Compound & System & Theory & Remark & 0 K thermochemical limit for the reaction [eV] \\
\hline
electron-induced ion-pair dissociation of gaseous Co(CO)(NO)(PH3) into CO⁺ and Co(NO)(PH3)⁻ & - & PBE0-D3(BJ)//ωB97X-D3(BJ) & not checked against measurements & 14.99 \\
Cl-loss channel forming WBr2⁻ in DEA to gaseous WClBr2 & - & B2GP-PLYP-D3(BJ)//ωB97X-D3(BJ) & not checked against measurements; a ground state's spin is unsure & 2.54 \\
the gas-phase dissociative electron attachment e⁻ + SiH2=NH → SiH2N⁻ + H & parent molecule: silanimine & PBE0-D3(BJ)//ωB97X-D3(BJ) & not checked against measurements & 2.89 \\
gas-phase dissociative electron attachment e⁻ + GeMe(NMe2) → Ge(NMe2)⁻ + CH3 & - & r2SCAN-D4//ωB97X-D3(BJ) & not checked against measurements; a ground state's spin is unsure & 2.05 \\
electron-impact cracking of MoO$_{2}$FCl gas to MoO$_{2}$F⁺ + Cl + 2e⁻ & - & ωB97M-V//ωB97X-D3(BJ) & not checked against measurements & 13.80 \\
dissociative electron ionisation of isolated Ir(CO)(PF$_{3}$) (products: Ir(PF$_{3}$), CO⁺, 2 e⁻) & - & CCSD(T)//ωB97X-D3(BJ) & not checked against measurements & 15.86 \\
CF$_{3}$⁻ + C$_{6}$F$_{5}$ fragmentation channel in DEA to gaseous C$_{7}$F$_{8}$ & parent molecule: octafluorotoluene & r2SCAN-D4//ωB97X-D3(BJ) & not checked against measurements & 2.78 \\
gas-phase dissociative electron attachment e⁻ + GeMe2F → GeMeF⁻ + CH3 & - & B2GP-PLYP-D3(BJ)//ωB97X-D3(BJ) & not checked against measurements & 1.02 \\
the gas-phase ion-pair formation e⁻ + Ti(C5Me5)(OMe)3 → Ti(C5Me5)(OMe)2⁺ + OCH3⁻ + e⁻ & - & r2SCAN-D4//ωB97X-D3(BJ) & not checked against measurements & 8.05 \\
gas-phase ion-pair formation e⁻ + PdH(acac) → PdH⁺ + acac⁻ + e⁻ & acac: acetylacetonato & B2GP-PLYP-D3(BJ)//ωB97X-D3(BJ) & not checked against measurements & 8.51 \\
dissociative ionization of gas-phase RuF3(OH) by electron impact to give RuF2(OH)⁺ + F + 2e⁻ & - & PBE0-D3(BJ)//ωB97X-D3(BJ) & not checked against measurements; a ground state's spin is unsure & 13.15 \\
gas-phase dissociative electron attachment e⁻ + Ti(vinyl)(OMe)3 → Ti(vinyl)(OMe)2 + OCH3⁻ & - & B2GP-PLYP-D3(BJ)//ωB97X-D3(BJ) & not checked against measurements & 2.93 \\
the gas-phase dissociative ionization e⁻ + GeH2Me2 → GeHMe2 + H⁺ + 2 e⁻ & - & ωB97M-V//ωB97X-D3(BJ) & not checked against measurements & 17.04 \\
the gas-phase dissociative electron attachment e⁻ + IrCp(CO)(PF3) → IrCp(CO)⁻ + PF3 & - & B2GP-PLYP-D3(BJ)//ωB97X-D3(BJ) & not checked against measurements & 1.47 \\
gas-phase dissociative electron attachment e⁻ + MoCl2(OMe) → MoCl2 + OCH3⁻ & - & CCSD(T)//ωB97X-D3(BJ) & not checked against measurements & 2.40 \\
ScCl + Cl⁻ channel of DEA to gaseous ScCl$_{2}$ & - & PBE0-D3(BJ)//ωB97X-D3(BJ) & not checked against measurements; a ground state's spin is unsure & 1.45 \\
the gas-phase ion-pair formation e⁻ + NHtBu → NtBu⁺ (rearranged) + H⁻ + e⁻ & parent molecule: tert-butylaminyl radical & ωB97M-V//ωB97X-D3(BJ) & not checked against measurements & 8.88 \\
the gas-phase ion-pair formation e⁻ + SiCl3(OSiH3) → SiCl2(OSiH3)⁺ + Cl⁻ + e⁻ & - & B2GP-PLYP-D3(BJ)//ωB97X-D3(BJ) & not checked against measurements & 8.47 \\
gas-phase dissociative electron attachment e⁻ + ZrCpH3 → ZrH3 + Cp⁻ & - & ωB97M-V//ωB97X-D3(BJ) & not checked against measurements & 2.90 \\
the gas-phase dissociative electron attachment e⁻ + MoF3Cl → MoF3⁻ + Cl & - & CCSD(T)//ωB97X-D3(BJ) & not checked against measurements; a ground state's spin is unsure & 1.94 \\
the gas-phase dissociative electron attachment e⁻ + GaMe2(vinyl) → GaMe2⁻ + C2H3 & - & PBE0-D3(BJ)//ωB97X-D3(BJ) & not checked against measurements & 2.61 \\
gas-phase dissociative ionization e⁻ + SnMe3(CF3) → SnMe2(CF3) + CH3⁺ + 2 e⁻ & - & B2GP-PLYP-D3(BJ)//ωB97X-D3(BJ) & not checked against measurements & 12.73 \\
the gas-phase dissociative ionization e⁻ + Ru(CO)3(OH2) → Ru(CO)3 + H2O⁺ + 2 e⁻ & - & ωB97M-V//ωB97X-D3(BJ) & not checked against measurements & 13.39 \\
the gas-phase ion-pair formation e⁻ + P(OH)2 → P(OH)⁺ + OH⁻ + e⁻ & - & ωB97M-V//ωB97X-D3(BJ) & not checked against measurements & 10.71 \\
gas-phase dissociative electron attachment e⁻ + GaHMeCl → GaHCl⁻ + CH3 & - & CCSD(T)//ωB97X-D3(BJ) & not checked against measurements & 1.25 \\
gas-phase ion-pair formation e⁻ + BF3(py) → BF2(py)⁺ + F⁻ + e⁻ & py: pyridine & r2SCAN-D4//ωB97X-D3(BJ) & not checked against measurements & 8.44 \\
gas-phase dissociative ionization e⁻ + CuCl(SMe2) → CuCl + Me2S⁺ + 2 e⁻ & - & r2SCAN-D4//ωB97X-D3(BJ) & not checked against measurements & 10.44 \\
gas-phase DEA reaction CHFBr + e⁻ → CHBr⁻ + F & - & r2SCAN-D4//ωB97X-D3(BJ) & not checked against measurements & 3.44 \\
the gas-phase dissociative electron attachment e⁻ + GaHMeCl → GaMeCl⁻ + H & - & B2GP-PLYP-D3(BJ)//ωB97X-D3(BJ) & not checked against measurements & 1.41 \\
dissociative ionization of gaseous HfO$_{2}$ into HfO + O⁺ + 2 e⁻ by electron impact & - & ωB97M-V//ωB97X-D3(BJ) & not checked against measurements & 19.06 \\
dissociative ionization of gaseous Zr(CF$_{3}$)Cl$_{3}$ to ZrCl$_{3}$⁺ + CF$_{3}$ + 2e⁻ by electron impact & - & B2GP-PLYP-D3(BJ)//ωB97X-D3(BJ) & not checked against measurements & 10.61 \\
the gas-phase dissociative electron attachment e⁻ + Cu(allyl)2 → Cu(allyl)⁻ (rearranged) + allyl & - & PBE0-D3(BJ)//ωB97X-D3(BJ) & not checked against measurements & 0.81 \\